Calculated properties

formula	symmetry	functional	density of states within about 0.2 eV of the Fermi level [states/eV per atom]	mean Fermi velocity [10⁵ m/s]	shear modulus (Hill average) [GPa]	Young's modulus (Hill average) [GPa]	elastic constant C11 [GPa]	elastic constant C12 [GPa]
NbRu2Cu	P4/mmm	DFT (PBEsol)	1.001	3.190	110.3	289.7	373.9	171.1